GGA-PBEsol gives As substituting for P in SrGaP (space group Pnma) (1 in 8) a substitutional energy of 0.07 eV. GGA-PBEsol predicts that a substitutional molybdenum impurity at the platinum site (MoPt) in orthorhombic platinum silicide (space group Pnma, no. 62) (1 of 16 replaced) has a substitutional energy of 0.69 eV.